When bismuth sulfide (space group P31c) (+1.6% isotropic strain within the (0001) plane) is calculated with MN12-SX, the computed minimum direct energy gap is 1.888 eV. When Bi2S3 (Pnma) is measured, the smallest direct gap is 1.7 eV (electrodeposited film).
When CdZnTe2 (space group Pm) is calculated with TPSSh, the computed minimum direct energy gap is 1.648 eV.
We ran PBEsol+D3 on LiAg2PCl6 (space group R3) (-3% isotropic strain within the (0001) plane) and found that its computed minimum direct energy gap is 2.880 eV.
When K2InBr4Cl (space group I4mm) is calculated with HSE06, the computed minimum direct energy gap is 3.937 eV.
We ran PBEsol on SnSi5C6 (space group R3) (-3% strain along the [0001] axis, no transverse cell relaxation) and found that its computed minimum direct energy gap is 2.733 eV.
When Cu3AuS2 (space group R32) is calculated with evGW0@PBEsol, the computed minimum direct energy gap is 1.868 eV.
When Pb2Cd4Se3Te3 (space group Cm) is calculated with HSE06, the computed minimum direct energy gap is 1.676 eV and the reciprocal of the direction-averaged inverse hole effective mass is 0.683 m_0.
When KBa2BiO5 (space group Immm) (-1.5% biaxial strain in the (010) plane, other dimensions held) is calculated with LDA, the computed minimum direct energy gap is 1.834 eV.